First-principles data

When a neutral Ga-site vacancy (VGa) in Al3GaSb3As (#160) (32 atoms/cell) is calculated with r2SCAN, the avg. 1NN radial relaxation around the defect (+ outward, − inward) is -0.176 angstrom and the greatest distance moved by any host atom is 0.229 angstrom.
When neutral Te on the Ge site (TeGe) in Ca2SnGeTe4 (#10) (32 atoms/cell) is calculated with r2SCAN, the avg. 1NN radial relaxation around the defect (+ outward, − inward) is 0.142 angstrom and the greatest distance moved by any host atom is 0.534 angstrom.